Calculated properties

DFT (r2SCAN) gives Na substituting for Ca in BaCaZnIn in F-43m (1 in 8) (remark: doubtful) a density of states within about 0.4 eV of the Fermi energy of 0.715 states/eV per atom.
DFT (r2SCAN) gives ordered Si0.5Sn0.5 in P2/m a density of states within about 0.4 eV of the Fermi energy of 0.105 states/eV per atom.
hybrid DFT (HSE06) predicts that GaAl2P2Sb in Cm has a calculated max. energy gap near EF of 1.592 eV and a calculated electronic gap between occupied and empty levels of 1.592 eV.
rVV10 gives Ta substituting for Mo (next to 4 S and 2 Se) in MoVS3Se in P1 (1 in 4) a density of states within about 0.4 eV of the Fermi energy of 0.619 states/eV per atom, a spin polarization near the Fermi level of -1.72 %, a cell spin magnetic moment of 1.13 μB and a max. atomic spin moment ms of 0.372 μB.
LAK predicts that a neutral C interstitial in Si2C in P2/m (24-atom cell) has a density of states within about 0.4 eV of the Fermi energy of 0.131 states/eV per atom.
r2SCAN+D3(BJ)-ATM gives a neutral bromine-on-chlorine antisite (Br_Cl) in Cs4HClBr2 in P2/m (32-atom cell) a calculated max. energy gap near EF of 3.683 eV and a calculated electronic gap between occupied and empty levels of 3.683 eV.
hybrid DFT (HSE06) predicts that the (110) surface of Ti2WRu in P4/mmm (10.9 Å film) has a density of states within about 0.2 eV of the Fermi energy of 0.871 states/eV per atom.
DFT (r2SCAN) predicts that the (010) facet of NiAgIn2 in Imm2 (10.8 Å film) (remark: doubtful: the cell's symmetry or starting geometry may have kept it from a lower structure) has a density of states within about 0.2 eV of the Fermi energy of 0.434 states/eV per atom.
DFT (r2SCAN) predicts that Pd6Sb2P in P-62m has an a-axis length of 6.907 Å, a cell length c of 3.609 Å, a ρ of 10.17 g/cm^3, a mean nearest-neighbour (NN) spacing of 2.563 Å and a smallest interatomic separation of 2.466 Å.
hybrid DFT (HSE06) gives BeZnTe2 in Pmc21 a calculated bandgap energy of 2.4 eV.
r2SCAN+SOC predicts that Sr3Pt4Zn4 in C2/m has a density of states within about 0.4 eV of the Fermi energy of 0.344 states/eV per atom.
DFT (PBEsol) gives the (11-20) facet of Ag4Al3 in R3m (7.3 Å film) (remark: doubtful) a density of states within about 0.2 eV of the Fermi energy of 0.383 states/eV per atom.
DFT (PBEsol) gives substitutional titanium on the tantalum site (Ti_Ta) in Ta2Sn in I4/mmm (1 in 18) a substitution energy E_sub of -0.5 eV.
DFT (r2SCAN) gives substitutional tungsten on the titanium site (W_Ti) (15-fold site) in Ti3SnN in Cmcm (1 in 18) a density of states within about 0.4 eV of the Fermi energy of 0.605 states/eV per atom.
MACE-MPA-0 (machine-learned potential) predicts that TaNb2Mo13 in P4/mmm has a bulk elastic modulus of 303 GPa.
DFT (PBEsol) predicts that the (100) facet of Sc2Mn2CSi2 in I4/mmm (9.4 Å film) has a magnetic moment per atom of 0.2 μB/atom.